DFT results

Crystal	Symmetry	System	Theory	Remark	Result
3C-SiC	-	substitutional Ir on the Si site, 3C structure, spin-1/2 center with net charge 0 and roughly Cs symmetry	r2SCAN on HSE06 geometries	probably depends on the cell's size	total carbon spin population 0.36 electrons; total iridium spin population 0.18 electrons; total silicon spin population 0.45 electrons
cubic C	No. 227	substitutional Se dopant, spin-1/2 center with charge -1, near-Cs symmetry	r2SCAN on HSE06 geometries	this charge is never the stable one; probably depends on the cell's size	total carbon spin population 0.81 electrons; total selenium spin population 0.19 electrons